Simulation summary

| crystal | space group | case | theory | remark | computed E_gap [eV] | experiment |
|---|---|---|---|---|---|---|
| DyAgO₂ (dysprosium silver oxide) | R3̄m, rhombohedral | - | GW (G₀W₀@r²SCAN) | 4f levels left out | 4.23 | - |
| Al₂O₇Si₂ | C2/c, monoclinic | - | HSE06 | - | 7.17 | - |
| AgIn3Sb2Te2 | P-4m2 | - | HSE06 | - | 0.41 | - |
| Y36W5TeO72 | P-1 | - | HSE06 | - | 4.57 | - |
| ZrP2O6F2 | P-3m1 | - | r2SCAN | - | 4.80 | - |
| Ta4Al3 | P6/mmm | - | r2SCAN | - | 0.00 | - |
| MnGa₁₅Bi₈P₈ (manganese gallium bismuth phosphide) | C2, monoclinic | - | HSE06 | - | 0.00 | - |
| AsHf₂SiTe₂ | P4̄m2, tetragonal | - | r²SCAN+D4 | - | 0.00 | - |
| O₈P₂SrTi | C2/c, monoclinic | - | HSE06 | - | 4.56 | O8P2SrTi (phase not stated): optical gap = 3.6 eV (UV absorption edge, UV-Vis absorption) |
| LaPrCr₂O₆ (lanthanum praseodymium chromium oxide) | Pmc2₁, orthorhombic | - | HSE06 | 4f levels left out | 4.42 | - |
| Ca16OsSi7O32 | Cm | - | HSE06 | - | 2.25 | - |
| Cl₂O₁₁Te₆ | Cmcm, orthorhombic | - | HSE06 | - | 4.14 | - |
| Ge₂O₇Sc₂ | P1̄, triclinic | - | HSE06 | - | 5.71 | - |
| MgP₄Si₂Zn | I4̄, tetragonal | - | HSE06 | - | 2.02 | - |
| AgCu2NbSe4 | P-42m | - | HSE06 | - | 2.15 | - |
| CdGe₁₆P₃₂Zn₁₅ | I4̄, tetragonal | - | HSE06 | - | 1.90 | - |
| Lu₁₇PtAl₆O₃₆ (lutetium platinum aluminum oxide) | P1, triclinic | - | HSE06 | - | 2.58 | - |
| Ag₇Cr₈PbS₃₂Zr₈ | Fmm2, orthorhombic | - | HSE06 | - | 0.00 | - |
| Y₂Se₃ (yttrium selenide) | R3̄m, rhombohedral | - | HSE06 | - | 2.55 | - |
| wurtzite-derived Mg2SbN3 | Cmc21 | start: r²SCAN | GW (G₀W₀@r²SCAN) | - | 3.08 | - |
| LaPdI (lanthanum palladium iodide) | P3̄m1, trigonal | - | HSE06 | - | 0.81 | - |
| NaSi2N3 | Cmc21 | - | HSE06 | - | 5.78 | - |
| YbBi₂ intermetallic | Cmcm, orthorhombic | - | r²SCAN+rVV10 | - | 0.00 | - |
| K₂O₉Si₃Ti | R3, rhombohedral | - | HSE06 | - | 5.34 | - |
| CsPdAs (cesium palladium arsenide) | P2₁/c, monoclinic | - | r2SCAN | - | 0.00 | - |
| CdBeSe2 | Pna21 | - | r²SCAN+rVV10 | - | 2.38 | - |
| AuC₃₂Si₃₁V₆₄ | P6̄m2, hexagonal | NSP calculation | r2SCAN | - | 0.00 | - |
| LaPtSi₂ (lanthanum platinum silicide) | Cmcm, orthorhombic | - | r2SCAN | - | 0.00 | - |
| RuIn₃ intermetallic | P4₂/mnm, tetragonal | - | HSE06 | - | 0.54 | - |
| Sc₂TaN₃ (scandium tantalum nitride) | Pnma, orthorhombic | - | r²SCAN+rVV10 | - | 0.00 | - |
| In3AlAs4 | P-43m | - | evGW0 | - | 1.16 | - |
| Mn₂Pt₅Ga intermetallic | Pbam, orthorhombic | - | r2SCAN | - | 0.00 | - |